TiTa2W3 (P2/m), +1.2% biaxial strain in the (100) plane
functional: EAM (force field)
E(ε) − E(0): 6.116 meV per atom
average in-plane stress (tensile positive): 4.814 GPa

Ba2TiSnO6 (P4/mmm), +0.8% biaxial strain in the (001) plane
functional: PET-MAD-S 1.6+D3(BJ) (machine-learned potential)
E(ε) − E(0): 1.830 meV per atom
average in-plane stress (tensile positive): 2.693 GPa

W₂TiVO₈ (Immm), biaxial ε_∥ = -2.4%, (001) plane
functional: PET-OMat-S (machine-learned potential)
remark: not the ground state; doubtful: it relaxed to a cell whose proportions differ from the given one's by over 8%
E(ε) − E(0): 22.55 meV per atom
average in-plane stress (tensile positive): -13.62 GPa

HfTa₂ZrSi₄ (Pmm2), biaxial ε_∥ = -1%, (001) plane
functional: r²SCAN
remark: doubtful
E(ε) − E(0): 2.445 meV per atom